DFT results

Si2GeO6 (C2) | r2SCAN0 (remark: doubtful: it includes the strain energy of another functional's geometry) | SiO2–GeO2 mixing energy (P3221 endmembers as reference): 9.456 meV per atom
PbCl2-type calcium difluoride(001) surface, d_slab = 3.5 Å | PBE0@PBE | E_vac − E_CBM: 0.98 eV
NaLi3Cl4 (Pm-3m) | r2SCAN meta-GGA | ρ_calc: 2.130 g cm⁻³ | ⟨d_NN⟩: 2.625 Å | unit cell dimension a: 5.250 Å | average bond length from Na to its 6 closest atoms: 2.625 Å | average bond length from Li to its 6 closest atoms: 2.625 Å
Fe2NiSe3 (P2_1/m) | rev-vdW-DF2 (remark: doubtful) | cell volume per atom: 18.0 Å³ per atom